Calculated properties

T′-type Ni2La3O6 (+2.4% biaxial strain in the (001) plane) was studied in PBEsol+DMFT, where its largest persistent d-electron local moment in the paramagnet equals 1.451 μ_B and its instantaneous d-shell moment (maximum over sites) equals 1.635 μ_B.
C14 Co2Ta (#194) (+3% uniaxial strain along [11-20]) was studied in PBEsol+DMFT, where its largest persistent d-electron local moment in the paramagnet equals 0.317 μ_B, its instantaneous d-shell moment (maximum over sites) equals 1.499 μ_B and its quasiparticle mass enhancement factor m*/m_b equals 1.384.
Within PBEsol+DMFT, TaTiMn4B2 (Amm2) is found to have a largest persistent d-electron local moment in the paramagnet of 0.404 μ_B, an instantaneous d-shell moment (maximum over sites) of 1.960 μ_B and a quasiparticle mass enhancement factor m*/m_b of 1.437.
orthorhombic CoIr2Fe (#59) was studied in PBEsol+DMFT, where its largest persistent d-electron local moment in the paramagnet equals 1.252 μ_B, its instantaneous d-shell moment (maximum over sites) equals 2.133 μ_B and its quasiparticle mass enhancement factor m*/m_b equals 2.029.
Pt3Pd2Cu (P-3m1) (at 3 GPa) was studied in PBEsol+DMFT, where its largest persistent d-electron local moment in the paramagnet equals 0.103 μ_B, its instantaneous d-shell moment (maximum over sites) equals 0.731 μ_B and its quasiparticle mass enhancement factor m*/m_b equals 1.071.
trigonal Sn2NiAuCu (#156) was studied in PBEsol+DMFT, where its largest persistent d-electron local moment in the paramagnet equals 0.040 μ_B, its instantaneous d-shell moment (maximum over sites) equals 0.938 μ_B and its quasiparticle mass enhancement factor m*/m_b equals 1.104.
hexagonal Fe2ZrSb (#194) was studied in PBEsol+DMFT (remark: not the ground state), where its largest persistent d-electron local moment in the paramagnet equals 1.135 μ_B, its instantaneous d-shell moment (maximum over sites) equals 2.043 μ_B and its quasiparticle mass enhancement factor m*/m_b equals 2.686.
tetragonal PtCr2WC (#123) (-0.5% biaxial strain in the (001) plane) was studied in PBEsol+DMFT, where its largest persistent d-electron local moment in the paramagnet equals 0.740 μ_B, its instantaneous d-shell moment (maximum over sites) equals 2.137 μ_B and its quasiparticle mass enhancement factor m*/m_b equals 1.613.
Within PBEsol+DMFT, cubic PbCoIrMn (#216) (on the lattice of MnIrCoGe) is found to have a largest persistent d-electron local moment in the paramagnet of 3.525 μ_B and an instantaneous d-shell moment (maximum over sites) of 3.681 μ_B.
Within PBEsol+DMFT, tetragonal AuNi4Pt5 (#123) is found to have a largest persistent d-electron local moment in the paramagnet of 0.351 μ_B, an instantaneous d-shell moment (maximum over sites) of 1.065 μ_B and a quasiparticle mass enhancement factor m*/m_b of 1.571.
Within PBEsol+DMFT, tetragonal ZnCu2Mn (#123) (-1% biaxial strain in the (001) plane) is found to have a largest persistent d-electron local moment in the paramagnet of 3.221 μ_B and an instantaneous d-shell moment (maximum over sites) of 3.429 μ_B.
Within PBEsol+DMFT, tetragonal Co2SmP2 (#139) (+1.6% uniaxial strain along [001]) is found to have a largest persistent d-electron local moment in the paramagnet of 0.374 μ_B, an instantaneous d-shell moment (maximum over sites) of 1.392 μ_B and a quasiparticle mass enhancement factor m*/m_b of 1.684.
Within PBEsol+DMFT, MnAgIn2Te4 (I-42m) (-1.5% biaxial strain in the (001) plane) is found to have a largest persistent d-electron local moment in the paramagnet of 3.906 μ_B and an instantaneous d-shell moment (maximum over sites) of 3.970 μ_B.
Within PBEsol+DMFT, rhombohedral NiAlO3 (#161) (on the lattice of TiNiO3) is found to have a largest persistent d-electron local moment in the paramagnet of 0.887 μ_B, an instantaneous d-shell moment (maximum over sites) of 1.485 μ_B and a quasiparticle mass enhancement factor m*/m_b of 3.048.
Within PBEsol+DMFT, Co4Ga3Pb (P4/mmm) is found to have a largest persistent d-electron local moment in the paramagnet of 0.337 μ_B, an instantaneous d-shell moment (maximum over sites) of 1.396 μ_B and a quasiparticle mass enhancement factor m*/m_b of 1.631.
Within PBEsol+DMFT, CrB-type VB (-1.5% uniaxial strain along [100]) is found to have a largest persistent d-electron local moment in the paramagnet of 0.070 μ_B, an instantaneous d-shell moment (maximum over sites) of 1.761 μ_B and a quasiparticle mass enhancement factor m*/m_b of 1.174.
Within PBEsol+DMFT, tetragonal In2GaFe5 (#123) (at 15 GPa) is found to have a largest persistent d-electron local moment in the paramagnet of 2.552 μ_B and an instantaneous d-shell moment (maximum over sites) of 2.758 μ_B.
Within PBEsol+DMFT, monoclinic Ir2MoCr (#10) is found to have a largest persistent d-electron local moment in the paramagnet of 0.421 μ_B, an instantaneous d-shell moment (maximum over sites) of 2.080 μ_B and a quasiparticle mass enhancement factor m*/m_b of 1.234.